We ran HSE06 ΔSCF on r2SCAN+rVV10 geometries on a Cl atom (bonded to Si, and to Zr of the surface; accepting an H bond from O) of intact adsorbed Si2Cl6 on hydroxylated monoclinic ZrO2(-111) surface (4.5 bridging OH/nm²) (surface coverage 0.75 nm⁻²) (remark: its lab check passed, but had no case like this; partly dissociated, with a bond stretched by over 18%; a bond of the surface opens) and found that its core-level Cl 2p3/2 binding energy (from the vacuum level of the adsorbate-free surface, calibrated to one measured line) is 203.55 eV.